First-principles data

Calculations on the (001) face of pyrite PdN₂ (7.3 Å film) with HISS yield an E_vac − E_VBM of 4.6 eV.

With PBEsol, we obtain for the (010) face of Si [P2₁/m] (7.7 Å film, hydrogen-capped) an E_vac − E_VBM of 5.1 eV.